{"formula": "amorphous In-Ga-Zn oxide (In:Ga:Zn = 1:3:2)", "case": "In atom (bonded to 5 O; to 6 O without the defect; 2.53 Å from the defect) at an O vacancy (charge +2; the missing O was bonded to 1 In, 1 Ga and 1 Zn; nearest metals Zn at 2.4 Å, In at 2.5 Å, Ga at 2.8 Å, Zn at 3.1 Å and Zn at 3.3 Å)", "xc": "r2SCAN", "remark": "such values missed their lab check, which had only other elements; a learned potential made the glass; the sign means little, as η is near 1", "¹¹⁵In C_Q [MHz]": 137, "quadrupolar asymmetry parameter η_Q": 0.99}
{"formula": "gaseous ethanol (EtOH)", "case": "O atom (bonded to H and C), isolated molecule", "xc": "PBEsol ΔSCF on r²SCAN+rVV10 geometries", "E_B(O 1s) (E_vac = 0, calibrated to one experimental line) [eV]": 538.83, "oxygen 1s core-electron binding energy shift (ΔCEBE) from O bonded to 2 H in gaseous H2O [eV]": -1.07}
{"formula": "methylated amorphous SiO2 (a model of SiOCH), with 2.8 Si-CH3 and 1.4 OH per nm²", "case": "reaction [C5H15N2Si]* + Ru(tmm)(CO)3 → [C5H15N2Si]Ru(tmm)(CO)2* + CO (Ru(tmm)(CO)3 = tricarbonyl(trimethylenemethane)ruthenium) at a full inhibitor layer of tris(dimethylamino)(methyl)silane (bound by SiMe(NMe2)3 + H* → SiC5H15N2* + C2H7N; 0.7 per nm²), 1.45 nm² cell, gas at 10 Pa", "xc": "transition-state theory on rev-vdW-DF2//r²SCAN+rVV10", "remark": "not checked against measurements; an unconfirmed saddle; one patch of a glass that a learned potential made; the slab may have a lower form; with estimated vibrations", "log10 of the net turnover frequency in s⁻¹ at 150 °C, neglecting competing reactions": -19.2, "log10 of the net turnover frequency in s⁻¹ at 250 °C, neglecting competing reactions": -15.7, "log10 of the net turnover frequency in s⁻¹ at 350 °C, neglecting competing reactions": -13.2}
{"formula": "4H-silicon carbide", "case": "complex of N on the C site and N at an interstitial site, 4H polytype, charge +1, spin 1/2, on the quasi-cubic site of C, about Cs symmetry, nucleus: Si with 1 N at 1.72 Å and 3 C at 1.84 to 1.90 Å, 2.51 Å from the atom with the most spin", "xc": "DD-PBE0 on HSE06 geometries", "spin density integrated over the atom's Voronoi cell [electrons]": 0.022}
{"formula": "bare C54-TiSi2(001) slab", "case": "reaction Hf(OiPr)4 → C12H27HfO4* + H* (by C-H scission; Hf(OiPr)4 = tetraisopropoxohafnium), 1.57 nm² surface unit cell, gas-phase pressure of 10 Pa", "xc": "transition-state theory on optB88-vdW//r²SCAN+rVV10", "remark": "r2SCAN+rVV10 missed its lab check on sticking probabilities; the slab has a lower form; with estimated vibrations", "log10 of the reverse rate constant in s⁻¹ at 250 °C": 10.5, "log10 γ (γ = reaction probability per collision) at 250 °C": 0.0}
{"formula": "Mo(cyclo[CCHCHCHCHCH]) adsorbed at the (111) face of Mo", "xc": "rev-vdW-DF2", "q_ads (Bader) [e]": -1.03, "adsorption-induced work function shift Δφ for a surface area of 1.2 nm² per adsorbate [eV]": -0.30, "highest harmonic vibrational frequency of the adsorbate [cm⁻¹]": 3067}
{"formula": "hydroxylated α-Al2O3(0001) surface with 15.3 bridging OH groups per nm²", "case": "Al atom (in C2H5Al; bonded to C, and to 3 O of the surface) of the adsorbed product of the step O-H* + O-AlEt2* → (O)2AlEt* + C2H6 (earlier: AlEt3 monomer binds at O-H and loses Et as C2H6), adsorption density 0.73 nm⁻²", "xc": "r²SCAN ΔSCF on r²SCAN+rVV10 geometries", "remark": "not checked against measurements; the product may have lower forms", "binding-energy shift of the Al 2p3/2 photoelectron peak relative to the Al site with 3 Al–C bonds in the gas-phase AlEt3 precursor [eV]": -1.61, "initial-state part of the Al 2p3/2 shift (relative to Al bonded to 3 C in gaseous AlEt3) [eV]": -0.90, "final-state (screening) part of the Al 2p3/2 shift (relative to Al bonded to 3 C in gaseous AlEt3) [eV]": -0.71}
{"formula": "Al3Sc (scandium trialuminide)", "sg": "Pm-3m, cubic", "case": "P at an interstitial site, lowest-energy site, P coordinated by 5 Al and 4 Sc, host Al pushed off lattice sites, P from PH3 with H2 released", "xc": "PBEsol on rescaled r²SCAN geometries", "remark": "not checked against measurements", "solution energy without ZPE correction [eV]": 1.85, "dissolution energy with r2SCAN zero-point correction [eV]": 1.67}
{"formula": "Li-Cu-Sn compound LiCu2Sn", "sg": "P63/mmc, hexagonal", "case": "relaxed using the r2SCAN functional", "xc": "r²SCAN+SOC", "areal ballistic conductance for transport normal to the (0001) plane [×10¹⁵ S/m²]": 0.587, "areal ballistic conductance for transport normal to the (10-10) plane [×10¹⁵ S/m²]": 0.537, "areal ballistic conductance for transport normal to the (11-20) plane [×10¹⁵ S/m²]": 0.536, "areal ballistic conductance for transport normal to the (10-11) plane [×10¹⁵ S/m²]": 0.553}
{"formula": "zinc-blende InP", "sg": "F-43m", "case": "Cu on In's site, charge -2, no free-carrier scattering, 1e20 defects/cm³", "xc": "r²SCAN + T-matrix and Boltzmann transport", "remark": "this method missed its lab check on dopants that give free carriers; the change in the bonds probably reaches beyond the atoms calculated", "⟨τ_ph-def⁻¹⟩ at 0.5 THz (mass difference only) [ns⁻¹]": 0.010, "⟨τ_ph-def⁻¹⟩ at 1 THz (mass difference only) [ns⁻¹]": 0.20, "⟨τ_ph-def⁻¹⟩ at 1.5 THz (mass difference only) [ns⁻¹]": 1.6, "⟨τ_ph-def⁻¹⟩ at 2 THz (mass difference only) [ns⁻¹]": 11, "⟨τ_ph-def⁻¹⟩ at 3 THz (mass difference only) [ns⁻¹]": 59}
{"formula": "Ni(dmap)2 adsorbed on Ni-terminated δ-Ni2Si(100) (axes b < a < c)", "case": "dmap: 1-dimethylamino-2-propoxide", "xc": "r²SCAN+rVV10//rev-vdW-DF2", "remark": "the same calculation in rev-vdW-DF2 missed its lab check on binding energies", "Gibbs adsorption energy within the harmonic approximation at 200 °C and 10 Pa [eV]": -1.57, "Gibbs adsorption energy within the harmonic approximation at 300 °C and 10 Pa [eV]": -1.28, "Gibbs adsorption energy within the harmonic approximation at 400 °C and 10 Pa [eV]": -0.98}
{"formula": "gaseous VOF", "case": "name: fluorooxovanadium", "xc": "CCSD(T)//ωB97X-D3(BJ)", "remark": "not checked against measurements", "adiabatic IP [eV]": 8.64, "vertical electron affinity [eV]": 1.46, "adiabatic electron affinity [eV]": 1.61, "anion vertical detachment energy [eV]": 1.65}